Calculated properties

At the RPBE level, Si diffusion along the Σ11 (113)[1-10] symmetric tilt grain boundary in fcc Ir (remark: the same calculation in r2SCAN missed its lab check) shows a migration energy of the Si–vacancy pair on Ir sites along [1-10] of 1.38 eV and a migration energy of the Si–vacancy pair on Ir sites along [33-2] of 1.84 eV.